DFT results

amorphous InGaZnO4, Zn atom (bonded to 5 O; 3.16 Å from the defect) at interstitial H (charge -1; as H on metal; nearest metals Zn at 1.7 Å, Ga at 1.8 Å, Zn at 2.7 Å, Ga at 2.9 Å and Zn at 3.0 Å) | LAK on r²SCAN geometries (remark: such values missed their lab check; a learned potential made the glass; usually not the lowest form at this charge) | ⁶⁷Zn quadrupolar coupling constant C_Q 27.7 MHz